Co2 Si1 Zn1 in Fm-3m, No. 225, (110) face, 5.9-Å-thick slab by r2SCAN -> γ_surf 1.9 J/m^2
CuInSeS in Cc by HSE06 -> harmonic average of the effective mass of holes over crystal directions 0.430 m_e, ΔE_mix vs. I-42d CuInSe2 and I-42d CuInS2 3.237 meV atom⁻¹